Simulation summary

## baddeleyite O2Ti, at p = 16 GPa
DFT (PBEsol) results
calculated E_gap: 2.21 eV
experiment: O2Ti (phase not stated) at ambient pressure: band gap 3.0 eV (bulk)